formula  symmetry  case  method  result
monoclinic Pb2CGe  Cm, monoclinic  -1% (100) biaxial strain  PET-MAD-S 1.6 (machine-learned potential)  energy relative to the unstrained cell 1.240 meV/atom; mean in-plane stress, positive in tension -0.818 GPa
AlB5N6  R32  +1.6% uniaxial strain along [11-20]  MACE-MPA-0+D3(BJ) (machine-learned potential)  energy relative to the unstrained cell 3.965 meV/atom; uniaxial stress, positive in tension 8.497 GPa